Computed values

the Cu2ZnGeS4 (001)/ScN (100) heterojunction was studied in r²SCAN+rVV10 with HSE06 band edges, where its E_v(Cu2ZnGeS4) - E_v(ScN) equals -0.03 eV and its E_c(Cu2ZnGeS4) - E_c(ScN) equals 0.71 eV.